We ran rev-vdW-DF2 on SiH2Cl2 adsorbed on the bare (111) facet of Cu (coverage 1.14 per nm², intact) and found that its minimum Si-Cu distance between adsorbate Si and surface Cu is 2.35 Å.